Computed values

Within PBEsol, Y_Sn⁰ in YAl4Sn in F-43m (48-atom supercell) is found to have a density of states N(E) averaged over approximately E_F ± 0.4 eV of 0.570 states/eV per atom. Pt_Te in β-TeO3 (1 out of 8) was studied in r2SCAN, where its unit cell dimension a equals 4.927 Å, its cell parameter along the c axis equals 13.10 Å, its average nearest-neighbor distance at the 6-coordinate dopant site equals 1.947 Å and its relative change in mean atomic volume equals -0.570 %. Within LDA, Hf substituting for Zn in spinel ZnGa2O4 in Fd-3m (12.5% Hf) is found to have a theoretical maximum gap around the Fermi energy of 2.343 eV and a theoretical highest occupied to lowest unoccupied eigenvalue gap of 0.000 eV. The (10-10) surface of Ag5Se in P-62m (4.4 Å film) was studied in HSE06, where its density of states N(E) averaged over approximately E_F ± 0.2 eV equals 0.338 states/eV per atom. Within r2SCAN, La substituting for Ba (10-fold site) in Ba2V3O9 in P21 (1 in 4) (remark: doubtful) is found to have a substitution energy E_sub of -1.63 eV. Within r2SCAN, Zr2Nb5C3 in R-3m is found to have a density of states N(E) averaged over approximately E_F ± 0.4 eV of 0.717 states/eV per atom. the (100) HfTi4MoN6 surface in C2/m (film thickness 9.1 Å) was studied in PET-OMat-S (machine-learned potential), where its surface energy per unit area equals 2.33 J/m². Within r2SCAN, the (010) Pt2AuZn6 surface in C2/m (film thickness 5.7 Å) is found to have a vacuum work function of 4.51 eV. Within SevenNet-l3i5 (machine-learned potential), NaRhF6 in Fm-3m (remark: without LO-TO splitting) is found to have an ω_max(Γ) of 620 cm⁻¹. Within rVV10, a sheet of Mg2SeI2 in P-3m1 (1 layer) is found to have an energy of cleavage of 0.28 J/m². Au_Mg in trirutile-type MgBi2O6 (1 out of 4) was studied in HSE06 (remark: doubtful: it includes the strain energy of another functional's geometry), where its substitution energy E_sub equals 7.66 eV. Within PBEsol, the (100) WAg surface in Cmme (film thickness 7.9 Å) is found to have a vacuum work function of 4.13 eV.